Computed values

We ran rSCAN on Ru2SiV (#123) and found that its density of states within about 0.2 eV of the Fermi level is 0.678 states/eV per atom and its mean Fermi velocity is 3.750 10⁵ m/s. We ran WC on AsCaCu2Si (#107) (at the lattice parameters of CaPd2SiAs) and found that its density of states within about 0.2 eV of the Fermi level is 0.235 states/eV per atom. When beta-MgAgSb (P4/nmm) is calculated with r2SCAN meta-GGA, the density of states within about 0.2 eV of the Fermi level is 0.103 states/eV per atom. When Ge2Mo2TaZr (#99) is calculated with WC, the density of states within about 0.2 eV of the Fermi level is 0.701 states/eV per atom. We ran r2SCAN meta-GGA on BeHg4S4Te (#44) and found that its density of states within about 0.2 eV of the Fermi level is 0.084 states/eV per atom. When Ag2BaZn (#166) is calculated with r2SCAN meta-GGA, the density of states within about 0.2 eV of the Fermi level is 0.493 states/eV per atom, the mean Fermi velocity is 6.230 10⁵ m/s, the Drude plasma energy (mean over directions) is 5.056 eV, the Drude plasma energy (in the basal plane) is 5.784 eV, the Drude plasma energy (along c) is 3.127 eV and the resistivity times mean free path, ρλ (mean over directions) is 15.39 10⁻¹⁶ Ω m². We ran DFT-LDA on FeCoB2 (Imm2) and found that its density of states within about 0.2 eV of the Fermi level is 0.504 states/eV per atom and its mean Fermi velocity is 2.654 10⁵ m/s. When Hf3Se (Cmcm) is calculated with r2SCAN meta-GGA, the density of states within about 0.2 eV of the Fermi level is 0.565 states/eV per atom. We ran AM05 on ordered In0.5Ga0.5Te (#123) (pressurized to 3 GPa) and found that its density of states within about 0.2 eV of the Fermi level is 0.431 states/eV per atom. We ran HSE06 hybrid DFT on CuP (#63) (at the lattice parameters of RuP) and found that its density of states within about 0.2 eV of the Fermi level is 0.324 states/eV per atom. When Al3Au2Sc2Zn (#115) is calculated with DFT (PBEsol), the density of states within about 0.2 eV of the Fermi level is 0.385 states/eV per atom. When C4Mo2SiZr (#156) ((10-10) in-plane biaxial strain of -1%) is calculated with DFT (PBEsol), the density of states within about 0.2 eV of the Fermi level is 0.338 states/eV per atom, the energy relative to the unstrained cell is 2.090 meV/atom and the mean in-plane stress, positive in tension is -2.737 GPa. We ran HSE06 hybrid DFT on NbSn2 (#140) and found that its density of states within about 0.2 eV of the Fermi level is 0.499 states/eV per atom. We ran r2SCAN+D3(BJ)+SOC on Mo7Nb (#123) and found that its density of states within about 0.2 eV of the Fermi level is 0.482 states/eV per atom. When CaIrSn (#129) (+3% (001) biaxial strain, out-of-plane dimension fixed) is calculated with DFT (PBEsol), the density of states within about 0.2 eV of the Fermi level is 0.551 states/eV per atom, the energy relative to the unstrained cell is 22.66 meV/atom and the mean in-plane stress, positive in tension is 4.934 GPa. When PdSe2Sn (#166) is calculated with WC, the density of states within about 0.2 eV of the Fermi level is 0.621 states/eV per atom and the mean Fermi velocity is 6.640 10⁵ m/s. We ran DFT-LDA on Al2Ir2La (#139) and found that its density of states within about 0.2 eV of the Fermi level is 0.508 states/eV per atom. We ran LDA (VWN) on Fe4ScTi (#216) (remark: doubtful) and found that its density of states within about 0.2 eV of the Fermi level is 0.874 states/eV per atom, its spin polarisation near the Fermi level is 16.51 % and its largest spin moment on one atom is 1.793 μB. When Co2InMn (#225) is calculated with HSEsol, the density of states within about 0.2 eV of the Fermi level is 0.259 states/eV per atom, the spin polarisation near the Fermi level is -6.94 % and the largest spin moment on one atom is 4.057 μB. We ran r2SCAN+D3(BJ)+SOC on CaCd3Al (I4mm) (at 2 GPa) and found that its density of states within about 0.2 eV of the Fermi level is 0.438 states/eV per atom. We ran HSE06 hybrid DFT on Hf2SiGe (Amm2) (on the lattice of Ti2SiGe) and found that its density of states within about 0.2 eV of the Fermi level is 0.176 states/eV per atom. We ran r2SCAN meta-GGA on NV2Zr (#129) and found that its density of states within about 0.2 eV of the Fermi level is 0.828 states/eV per atom. When Hf4Mo (#87) is calculated with DFT (PBEsol), the density of states within about 0.2 eV of the Fermi level is 1.199 states/eV per atom, the shear modulus (Hill average) is 50.94 GPa, the Young's modulus (Hill average) is 133.7 GPa, the elastic constant C11 is 167.2 GPa, the elastic constant C12 is 93.08 GPa and the elastic constant C13 is 81.50 GPa. We ran r2SCAN-L on ordered Hf0.75Ti0.25N (#47) and found that its density of states within about 0.2 eV of the Fermi level is 0.359 states/eV per atom. When Mo2P4TaW (#25) is calculated with r2SCAN meta-GGA, the density of states within about 0.2 eV of the Fermi level is 0.423 states/eV per atom. We ran BEEF-vdW on CsCl-type InRh (#221) ((001) in-plane biaxial strain of -1%) and found that its density of states within about 0.2 eV of the Fermi level is 0.506 states/eV per atom, its mean Fermi velocity is 4.662 10⁵ m/s, its energy relative to the unstrained cell is -1.774 meV/atom and its mean in-plane stress, positive in tension is 0.797 GPa. We ran r2SCAN+SOC on Au2GeSe2Te (Imm2) and found that its density of states within about 0.2 eV of the Fermi level is 0.164 states/eV per atom. When In4NPAs2 (P3m1) (+3% biaxial strain in the (10-10) plane, other dimensions held) is calculated with r2SCAN meta-GGA, the density of states within about 0.2 eV of the Fermi level is 0.095 states/eV per atom, the energy relative to the unstrained cell is 20.42 meV/atom and the mean in-plane stress, positive in tension is 4.175 GPa. When fluorite-type In2Pt ((111) in-plane biaxial strain of -1.2%) is calculated with BLYP, the density of states within about 0.2 eV of the Fermi level is 0.462 states/eV per atom, the mean Fermi velocity is 9.319 10⁵ m/s, the energy relative to the unstrained cell is 1.931 meV/atom and the mean in-plane stress, positive in tension is -1.131 GPa. We ran HSE06 hybrid DFT on ordered LaIn0.5Ga0.5 (#123) and found that its density of states within about 0.2 eV of the Fermi level is 0.376 states/eV per atom, its mean Fermi velocity is 4.913 10⁵ m/s, its shear modulus (Hill average) is 28.09 GPa, its Young's modulus (Hill average) is 71.69 GPa, its elastic constant C11 is 72.54 GPa and its elastic constant C12 is 43.57 GPa. We ran DFT (PBEsol) on PtAg3 (C2/m) and found that its density of states within about 0.2 eV of the Fermi level is 0.352 states/eV per atom, its mean Fermi velocity is 8.207 10⁵ m/s, its shear modulus (Hill average) is 45.06 GPa, its Young's modulus (Hill average) is 123.2 GPa, its Poisson's ratio (Hill average) is 0.366 and its longitudinal speed of sound in a polycrystal is 3.999 km/s. We ran r2SCAN meta-GGA on FeInLa3 (#99) and found that its density of states within about 0.2 eV of the Fermi level is 0.837 states/eV per atom.